Calculated properties

amorphous Al2O3 with 7.2 OH/nm², bis(acetylacetonato)dioxomolybdenum adsorbed on a full inhibitor layer of aniline (bound by aniline + OH* → C6H6N* + H2O; 4.5 per nm²), 1.11 nm² surface unit cell
functional: r²SCAN+rVV10
remark: not checked against measurements; crowded by its periodic images; one patch of a glass that a learned potential made; the slab has a lower form
adsorption energy of the intact molecule, negative when bound: -0.83 eV

amorphous RuO2 film on Ru(0001) bearing 3.8 OH/nm² (model of the native oxide on Ru), reaction HfCl4 → HfCl3* + Cl* at a full inhibitor layer of 3-hexyne (bound by hexyne → C6H10*; 0.6 per nm²), at a gas pressure of 10 Pa, in a 1.57 nm² simulation cell
functional: transition-state theory on optB88-vdW//r²SCAN+rVV10
remark: not checked against measurements; its electronic state is in doubt; one patch of a glass that a learned potential made; with estimated vibrations
kB T² d ln k/dT for the reaction from the adsorbed state at 250 °C: 0.35 eV
lg(k/s⁻¹) for the reaction starting from the adsorbed state, 250 °C: 9.8
log kb (base 10, backward reaction, s⁻¹) at 250 °C: 12.6
log10 of the site-normalised forward rate (s⁻¹) at 250 °C, reverse step neglected: 4.1